Simulation summary

* Zn$_{2}$CdHgS$_{3}$Se [Pm, No. 6], under biaxial strain of +2.4% in the (001) plane, other dimensions fixed: optB88-vdW computed lowest direct bandgap 0.368 eV
* AuAlS2 [C2]: HSE06 computed lowest direct bandgap 2.722 eV
* YCuSSe [P3m1, No. 156]: LDA computed lowest direct bandgap 1.464 eV
* rhombohedral InSe, under biaxial strain of +1.2% in the (0001) plane: LDA (remark: doubtful: the gap is so narrow that the bands may be crossed or inverted) computed lowest direct bandgap 0.109 eV [experiment: unstrained InSe (rhombohedral, R3m): smallest direct gap = 1.35 eV]